CrCoNi₂B₄ (Pm)
functional: DFT-PBE
⟨d⟩ from the Cr site to its 7 NNs: 2.151 Å